PET-OMat-S (machine-learned potential) gives Mn₅Fe₅B₄Si₂ in #8 (-2% biaxial strain in the (001) plane) an energy relative to the unstrained cell of 9.563 meV/atom and a mean in-plane stress, positive in tension of -7.840 GPa. HSE06@PBE predicts that GaAl₅As₆ in #25 (+3% biaxial strain in the (001) plane) has a calculated smallest direct gap of 1.708 eV. DFT-HSE06 gives WZrSe₂Te₂ in #156 (on the lattice of WMoSe2Te2) a calculated band gap of 0.00 eV. DFT-PBEsol gives InBBi₂ in #160 a volume of 26.5 Å³ per atom. DFT-PBE predicts that a sheet of NbSnSe₂Te₂ (+1.2% biaxial strain in its plane) has a calculated band gap of 0.00 eV. DFT-PBEsol gives PtPdNi₂Si₄ in #6 a shortest distance from Si to its first shell of neighbours of 2.297 Å and a longest distance from Si to its first shell of neighbours of 2.739 Å. DFT-PBEsol predicts that PbHfO₂S in #123 (at 3 GPa) has a calculated smallest direct gap of 1.302 eV. DFT-PBEsol predicts that AgIn in #187 (+1% biaxial strain in the (11-20) plane) (remark: doubtful) has an energy relative to the unstrained cell of 0.702 meV/atom. DFT-PBEsol gives Co₃NiSiPb in #156 a density of 10.21 g/cm³, a mean distance to the nearest neighbour of 2.346 Å, a lattice constant a of 3.935 Å, a lattice constant c of 5.707 Å and a mean distance from the Pb site to its 11 nearest neighbours of 2.769 Å. MACE-MPA-0 (machine-learned potential) gives In₃GaO₆ in #146 (+2% biaxial strain in the (0001) plane) an energy relative to the unstrained cell of 9.509 meV/atom and a mean in-plane stress, positive in tension of 6.095 GPa. DFT (LDA) predicts that CaMgAsCl in #25 has an energy of formation of -1.51 eV per atom. DFT-PBEsol gives Ba₂Bi₂O₂Se₃ in #12 (+1.5% uniaxial strain along [010], other dimensions held) a mean electron mass of 0.32 electron masses. DFT (LDA) gives γ'-MoC (on the lattice of MoN) a density of states within about 0.2 eV of the Fermi level of 0.308 states/eV per atom. DFT-r2SCAN gives Bi₃SbSe₆ in #160 (remark: doubtful: it includes the strain energy of another functional's geometry) an energy of formation of -0.38 eV per atom. CHGNet 0.3.0 (machine-learned potential) gives ReMoO₆ in #123 a shear modulus (Hill average) of 88.45 GPa, a Young's modulus (Hill average) of 230.0 GPa, an elastic constant C11 of 302.7 GPa, an elastic constant C12 of 212.5 GPa, an elastic constant C13 of 48.98 GPa and an elastic constant C33 of 499.0 GPa. PBE+D3(BJ) predicts that WMoS₂Se₂ in #6 (-1.5% biaxial strain in the (001) plane, other dimensions held) (remark: doubtful) has a mean electron mass of 0.53 electron masses.